1. a-Ga-Zn-O (cation ratio Ga:Zn = 5:1), O atom (bonded to 2 Ga and 1 Zn; 3.55 Å from the defect) at interstitial H (charge -1; as H on metal; nearest metals Ga at 1.5 Å, Ga at 1.8 Å, Ga at 3.0 Å, Ga at 3.1 Å and Ga at 3.2 Å): LAK on r2SCAN geometries (remark: such values missed their lab check; a learned potential made the glass; usually not the lowest form at this charge) quadrupole coupling C_Q of ¹⁷O 4.81 MHz